| crystal | symmetry | system | functional | result |
|---|---|---|---|---|
| ScZrCo4 | F-43m | - | revPBE | electronic DOS in a window of about ±0.2 eV centered on the Fermi energy 1.046 states/eV per atom |
| AlVC2 | P3m1 | +2% isotropic strain within the (0001) plane | GGA-PBE | electronic DOS in a window of about ±0.2 eV centered on the Fermi energy 0.285 states/eV per atom |
| BaSb2 | P6/mmm | - | LDA | electronic DOS in a window of about ±0.2 eV centered on the Fermi energy 0.540 states/eV per atom; mean Fermi speed 5.469 10⁵ m/s |
| PbSiCSn | R3m | at the lattice parameters of GeSiCSn | rVV10 | electronic DOS in a window of about ±0.2 eV centered on the Fermi energy 0.358 states/eV per atom; mean Fermi speed 8.684 10⁵ m/s |